Calculated properties

According to HISS+SOC, a SrScAgTe3(100) slab (space group P21/m, No. 11) (16.2 Å thick layer) has a calculated energy band gap of 1.38 eV.
According to HSE06, ordered Ba0.5Sr0.5HfO3 (space group Pm, No. 6) has an E_f of -3.35 eV atom⁻¹.
At the OFR2 level, an iridium-on-platinum substitution (Ir_Pt) (site 2 of 4) in CaY3Pt8 (space group P3m1, No. 156) (sublattice concentration 1/24) (remark: doubtful: it includes the strain energy of another functional's geometry) shows a substitution energy E_sub of 0.62 eV.
At the SevenNet-0 (machine-learned potential) level, a neutral potassium vacancy (V_K) (site 2 of 3) in K3AlO3 (space group C2/m, No. 12) (28-atom cell, chemical potentials of the pure elements) shows a defect formation energy of 2.21 eV.
At the PET-OMat-S (machine-learned potential) level, a phosphorus-on-antimony substitution (P_Sb) (site 1 of 7) in ordered In0.875Ga0.125As0.125Sb0.875 (space group Cm, No. 8) (sublattice concentration 1/21) shows a substitution energy E_sub of -0.12 eV.
At the PBEsol level, Hf4C2AsS (space group P-6m2) shows a V/N of 15.0 Å^3/atom.
According to r²SCAN+SOC, a molybdenum-on-zirconium substitution (Mo_Zr) (site 1 of 4) in ordered Zr0.625Ti0.375N (space group Cmm2, No. 35) (sublattice concentration 1/10) (remark: doubtful: it includes the strain energy of another functional's geometry) has a substitution energy E_sub of 3.00 eV.
At the HSE12 level, a Ca2PbBr6(10-11) slab (space group P-31m, No. 162) (9.0 Å thick layer) (remark: doubtful: it includes the strain energy of another functional's geometry) shows a surface energy of 0.16 J/m².
According to HSE06, a neutral sodium vacancy (V_Na) (site 1 of 2) in Na2MnSnSe4 (space group P-4, No. 81) (32-atom simulation cell) has a calculated largest gap near EF of 1.870 eV, a calculated energy separation between the highest filled and lowest empty states of 0.000 eV, a M_tot per cell of 1 μB and a largest atomic spin magnetic moment of 4.534 μB.
According to r²SCAN, a silicon-on-aluminum substitution (Si_Al) (next to 9 Al and 3 Cu) in CoCuAl4 (space group P3m1, No. 156) (sublattice concentration 1/16) has a density of states N(E) averaged over approximately EF ± 0.4 eV of 0.410 states/eV per atom, a spin polarization near the Fermi level of -22.04 %, a M_tot per cell of 3.738 μB and a largest atomic spin magnetic moment of 1.070 μB.
According to r²SCAN+D3(BJ), a calcium-on-lutetium substitution (Ca_Lu) in scheelite-type lutetium vanadate (sublattice concentration 1/4) has a M_tot per cell of 1 μB and a largest atomic spin magnetic moment of 0.120 μB.
At the HSE06 level, an ordered Sc0.5In0.5N(11-20) slab (space group P3m1, No. 156) (7.1 Å thick layer) shows an electron affinity χ of 3.00 eV.
At the rVV10 level, a PdSnSe2(11-20) slab (space group R-3m, No. 166) (3.9 Å thick layer) (remark: doubtful: it includes the strain energy of another functional's geometry) shows a surface energy of 0.44 J/m².
At the PBEsol level, Ca4PdAu2Ag (space group R-3m, No. 166) shows a density of states N(E) averaged over approximately EF ± 0.2 eV of 0.623 states/eV per atom, a GH of 21.55 GPa, a Hill Young's modulus EH of 57.01 GPa, an elastic stiffness constant C11 of 84.79 GPa, an elastic stiffness constant C12 of 40.09 GPa and an elastic stiffness constant C13 of 35.04 GPa.
At the MS-B86bl level, a SrY2S3(11-20) slab (space group P-3m1, No. 164) (7.9 Å thick layer) shows a density of states N(E) averaged over approximately EF ± 0.2 eV of 0.467 states/eV per atom.
At the PBEsol level, ordered BaSe0.25Te0.75 (space group Cmmm, No. 65) shows a hole effective mass mh* harmonically averaged over directions of 0.412 m₀, a GH of 18.87 GPa, a Hill Young's modulus EH of 47.74 GPa, a Hill-averaged Poisson ratio of 0.265, a polycrystalline P-wave velocity of 3.358 km/s and a polycrystalline transverse sound velocity of 1.900 km/s.